Formula  Case  Theory  Remark  Result
amorphous SiOCN with 11% H (modelled as Si40O40N18C10H14)  one CO molecule, at one cell's lowest site, centred 3.05 Å from the nearest atom of the undisturbed glass, closest contact C to H 2.34 Å  r2SCAN+rVV10  not checked against measurements; the glass is a bond-switching model; for the intact gas, which may also react with the glass  solution energy E<sub>sol</sub> (gas-phase reference, negative = bound) -0.37 eV; solution-energy zero-point correction ΔE<sub>ZPE</sub> 0.03 eV
a-InGaZnO<sub>4</sub> (low density, 5.24 g/cc)  Ga atom (bonded to 4 O; 2.70 Å from the defect) at interstitial H (charge +1; as a hydroxyl; nearest metals Ga at 2.4 Å, Zn at 2.5 Å, Ga at 2.7 Å, Ga at 3.4 Å and Zn at 3.5 Å)  HSE06 on r2SCAN geometries  such values missed their lab check; a learned potential made the glass  quadrupole interaction constant C_Q of the ⁷¹Ga nucleus -28.2 MHz